Computed values

## stannite copper cadmium tin sulfide
r2SCAN results
remark: doubtful: two programs disagree under PBEsol
median photon energy of the optical transitions: 4.259 eV

## monoclinic In$_{2}$BaO$_{4}$ [No. 11]
evGW0@PBEsol results
median photon energy of the optical transitions: 9.728 eV

## triclinic PbSn$_{2}$Ge$_{2}$STe$_{4}$ [No. 1]
mBJ results
median photon energy of the optical transitions: 2.201 eV

## tetragonal CdLiAgSiS$_{4}$ [No. 82]
r2SCAN results
median photon energy of the optical transitions: 6.687 eV